compound & space group & system & theory & remark & result \\
\hline
the aqueous cleavage of the Si-C bond of SiF3-CH2SiH3 (a cluster model of SiC or SiCO) by H3PO4 & - & 3 further explicit waters, etchant at 1 mol/L, associative path & B3LYP-D4/C-PCM & this method missed its lab check & Gibbs energy rise at 25 °C (between the two points that set ωB97M-V's barrier) 167.1 kJ/mol \\
amorphous Ga-Zn oxide (Ga:Zn = 1:1) & - & O atom (bonded to 2 Ga and 2 Zn; to 2 Ga and 1 Zn without the defect; 2.58 Å from the defect) at interstitial H (charge -1; as H on metal; nearest metals Zn at 1.6 Å, Zn at 2.2 Å, Zn at 2.4 Å, Zn at 2.8 Å and Ga at 2.8 Å) & LAK on r²SCAN geometries & such values missed their lab check; a learned potential made the glass; usually not the lowest form at this charge; includes a lasting rearrangement of the glass & quadrupole coupling C_Q of ¹⁷O -4.40 MHz \\
aqueous reaction S(O)2(OH)(OOH) + H16OSi10 (SMILES O[SiH]1[SiH]2[SiH2][SiH]3[SiH2][SiH]([SiH2]2)[SiH2][SiH]1[SiH2]3) → H2SO4 + H16O2Si10 (SMILES O[SiH]1O[SiH]2[SiH2][SiH]3[SiH2][SiH]([SiH2]2)[SiH2][SiH]1[SiH2]3) & - & undissociated molecules at 1 mol/L in pure water, no explicit solvent & LC-ωPBE-D3(BJ)/SMD//B3LYP-D4 & checked against only a few measurements & Gibbs energy of reaction at 25 °C -513.2 kJ/mol \\
the gas-phase abstraction Sn(CH3)4 + NH2 → Sn(CH2)(CH3)3 + NH3 & - & - & transition-state theory with Eckart tunneling on CCSD(T)//ωB97X-D3(BJ) & this method's rates of abstraction were about tenfold off measurements; its basis overbinds saddles with such heavy atoms, so the barrier is probably too low & log10 of the rate constant in cm³ molecule⁻¹ s⁻¹ (100 °C, high-pressure limit) -16.6; log10 of the rate constant in cm³ molecule⁻¹ s⁻¹ (200 °C, high-pressure limit) -15.9; log10 of the rate constant in cm³ molecule⁻¹ s⁻¹ (300 °C, high-pressure limit) -15.3; log10 of the rate constant in cm³ molecule⁻¹ s⁻¹ (400 °C, high-pressure limit) -14.8 \\
zinc-blende boron nitride & - & Mn substitutional on B, charge +2, spin 1, about Td symmetry, nucleus: B with 4 N at 1.56 to 1.58 Å, 4.44 Å from the atom with the most spin, mean of 12 alike & DFT-HSE06 & - & quadrupole coupling eQVzz/h of ¹¹B 0.32 MHz; field-gradient asymmetry η 0.19; net spin on the atom (in its Voronoi cell) 0.000 electrons \\
Sc(Me-amd)3 adsorbed on Sc/Si-terminated ScSi(010) (axes c < a < b) & - & Me-amd: N,N'-dimethylacetamidinate & rev-vdW-DF2 & - & zero-point energy change on adsorption 0.08 eV; net Bader charge on the adsorbate -0.69 e; work function change on adsorption (one adsorbate per 1.6 nm²) -0.87 eV; highest harmonic wavenumber of the adsorbate 3070 cm-1 \\
gaseous Ir(SiHCl2)(cod) & - & cod: 1,5-cyclooctadiene & ωB97X-D3(BJ) & - & dipole moment 3.46 D \\
β-silicon nitride & No. 176 & complex of antisite Si on the N sublattice and a Ge substitutional on Si, charge +2, spin 1/2, on the N site with 3 Si at a mean 1.74 Å, about Cs symmetry, nucleus: Si with 3 N at 1.72 to 1.75 Å, 2.5 Å from the atom with the most spin, mean of 2 alike & r²SCAN on HSE06 geometries & - & net spin on the atom (in its Voronoi cell) 0.168 electrons \\
gaseous CoCl(CO)3 & - & name: tricarbonylchlorocobalt & binary-encounter-Bethe (BEB) theory on G0W0 levels//ωB97X-D3(BJ) & not checked against measurements; a ground state's spin is unsure & total electron-impact ionization cross section at 70 eV 14.9 Å²; total electron-impact ionization cross section at 100 eV 15.4 Å²; total electron-impact ionization cross section at 200 eV 13.6 Å²; total electron-impact ionization cross section at 500 eV 8.73 Å²; total electron-impact ionization cross section at 1000 eV 5.51 Å² \\
Si (silicon) & - & complex of Cr at an interstitial site and substitutional In, charge +1, spin 2, about Cs symmetry, nucleus: Si with 4 Si at 2.33 to 2.36 Å, 4.89 Å from the atom with the most spin & DFT-HSE06 & the isotropic part lacks core polarization & isotropic ²⁹Si hyperfine coupling a -6.90 MHz; axial ²⁹Si hyperfine coupling b (A∥ = a + 2b) -0.67 MHz \\
SiMe3(NHSiMe3) adsorbed on GaN(0001), with OH on three in four of the top Ga atoms and H2O on the rest & - & coverage 0.95 per nm², intact & ωB97M-V//r²SCAN+rVV10 & not checked against measurements; the slab has an unscreened polarization field; the surface is metastable, as it has a lower form & adsorption energy (negative if bound) -0.66 eV \\
the aqueous cleavage of the Si-O bond of SiF-O at a bridgehead of the cage Si(OSiH2O)3SiH (a cluster model of SiO2) by HF2⁻ & - & 3 further explicit waters, etchant at 1 mol/L, associative path & ωB97M-V/SMD//B3LYP-D4 & this method missed its lab check; the change with temperature is unreliable & Gibbs energy barrier at 80 °C (largest rise from the reactants or any minimum reached first) 52.5 kJ/mol; log10 of the Eyring rate per bond in s⁻¹ (80 °C, 1 mol/L of etchant) 5.1 \\
HfZrO$_4$ (HZO) & No. 7 & complex of H at an interstitial site and a Ta substitutional on Hf, polar orthorhombic phase, Hf and Zr in alternate (001) planes, charge -1, C1 symmetry, local vibrational mode: the highest of 3, mainly a stretch of Ta-H & PBEsol at r²SCAN's lattice & - & harmonic wavenumber 1601 cm-1 \\
surface reaction RuO$_4$_ads → RuO$_3$_ads + O_ads on Ru(0001) with 5.9 × 10¹⁴ cm⁻² of preadsorbed CO & - & 1.02 nm² cell & optB88-vdW//rev-vdW-DF2 & the same calculation in rev-vdW-DF2 missed its lab check on clean surfaces' barriers; an adsorbed state may be short-lived; it may split as it lands & activation barrier from the adsorbed reactant 0.03 eV \\
amorphous Ga-Zn oxide (Ga:Zn = 1:2) & - & Ga atom (bonded to 4 O at 1.83 to 1.86 Å) (the 2nd highest in coupling of 3 such), defect-free, quenched sample 4 & HSE06 on r²SCAN geometries & such values missed their lab check; a learned potential made the glass & quadrupole coupling C_Q of ⁷¹Ga 17.0 MHz \\
reaction Rh(C2H4)2(acac)* → Rh(C2H4)2* + acac* on Rh(211) precovered with 7.9 O per nm² & - & 1.78 nm² cell, acac: acetylacetonate & optB88-vdW//rev-vdW-DF2 & the same calculation in rev-vdW-DF2 missed its lab check on clean surfaces' barriers; the barrier may be too high, as the path starts above the reactants' lowest state; the saddle has no imaginary mode on a rigid slab; the layer rearranges into a higher form than its reference, and a lower one may exist; DFT didn't follow the whole path; it binds differently on the clean surface & energy of the transition state less that on the clean surface, both relative to the gas 1.98 eV \\
scission of the Si-N bond of Si(NHSiH$_3$)(OH)$_2$-NHSiH$_3$ (a Si3N4 model cluster) by H$_2$F$_3$⁻ in aqueous solution & - & 3 further explicit waters, etchant at 1 mol/L, associative path & ωB97M-V/SMD//B3LYP-D4 & this method missed its lab check; ωB97M-V's Si-N barriers are far below those from measured etch rates & Gibbs energy barrier at 25 °C (largest rise from the reactants or any minimum reached first) 50.4 kJ/mol; log10 of the Eyring rate per bond in s⁻¹ (25 °C, 1 mol/L of etchant) 4.0; log10 of the second-order Eyring rate constant per bond in L mol⁻¹ s⁻¹ (25 °C, dilute limit) 4.0 \\
cubic Y2O3 & Ia-3 & F on O's site next to N on O's site, charge -1, spin 1/2, about C1 symmetry & DFT-HSE06 & this charge is never the stable one & net spin on all the F atoms 0.10 electrons; net spin on all the N atoms 0.00 electrons; net spin on all the O atoms 0.34 electrons; net spin on all the Y atoms 0.56 electrons \\
methyl-terminated OSG (SiCOH) with Me/Si ≈ 0.33 (Si$_{30}$C$_{10}$O$_{55}$H$_{30}$ cell) & - & reaction Si-CH3 + HBr → Si-Br + CH4 of one molecule with one Si-CH3 bond, at one 1.83 Å bond picked for a low transition state, with the attacked Si bonded to 3 O and 1 C, and the leaving C to 3 H and 1 Si at angles of 110°, 110° and 112° to the bond, with the molecule beside it, before it reacts & r²SCAN+rVV10 & the glass is a bond-switching model & distance from the attacked Si to the leaving C 1.83 Å; distance from the attacked Si to the molecule's Br 4.18 Å; distance from the molecule's Br to the transferred H 1.43 Å; distance from the leaving C to the transferred H 2.85 Å \\
reaction CH2C* → CH2* + C* on Al-terminated D023-ZrAl3(110) & - & - & optB88-vdW//rev-vdW-DF2 & the same calculation in rev-vdW-DF2 missed its lab check & activation barrier from the adsorbed reactant 1.59 eV \\
Ti$_3$SiC$_2$ (titanium silicon carbide) & No. 194 & Be diffusion by exchange with a vacancy, on Si's site, paired with a vacancy of Si & PBEsol on r²SCAN geometries & the same calculation in r2SCAN missed its lab check; diffusion in real samples may be far faster & activation energy of diffusion with equilibrium vacancies (against bulk Si) 3.34 eV \\
an extra Cl atom in amorphous W4N & - & in one cell, at the highest saddle of the easiest endless path, with nearby atoms W 2.33, W 2.39, W 2.47, W 2.52, N 2.60, W 2.71, W 2.97 Å away, without zero-point energy & PBEsol on rescaled r²SCAN geometries & not checked against measurements; an unconverged hop may be higher; for H in metallic glasses such barriers are mostly above the measured ones; a learned potential made the glass & activation energy of permeation (per atom, from Cl2 gas) 3.86 eV \\
hexagonal lanthanum oxide & No. 164 & Co substitutional on La, charge +1, spin 5/2, about C3v symmetry, nucleus: Co with 4 O at 1.79 to 1.84 Å, part of the defect and with the most spin & DD-PBE0 on HSE06 geometries & transition-metal guests' couplings missed their lab check; the orbital term is left out, and may be large & isotropic ⁵⁹Co hyperfine coupling a -139 MHz; axial ⁵⁹Co hyperfine coupling b (A∥ = a + 2b) -2.63 MHz \\
amorphous oxide of Ga and Zn in the atomic ratio 2:1 & - & Ga atom (bonded to 4 O; to 5 O without the defect; 2.59 Å from the defect) at an O vacancy (charge +2; the missing O was bonded to 3 Ga; nearest metals Ga at 2.1 Å, Ga at 2.1 Å, Ga at 2.6 Å, Ga at 2.8 Å and Zn at 2.9 Å) & LAK on r²SCAN geometries & such values missed their lab check; a learned potential made the glass & quadrupole coupling C_Q of ⁷¹Ga 14.2 MHz \\